Calculated properties

Calculations on Zn-substituted polar orthorhombic ZrO₂ with Zn on 3.12% of cation sites and 1.56% of the O sites vacant to compensate it ((001) film, εxx = εyy = -2%, single SQS cell (Zr₃₁ZnO₆₃)) with r2SCAN+rVV10 yield a mean polar shift of the anions from ideal fluorite positions of 0.292 angstrom.